Calculated properties

formula, space group, theory, incompressibility [GPa]
Hf2TiO3N2, "Cmc21, #36", DFT-r2SCAN, 195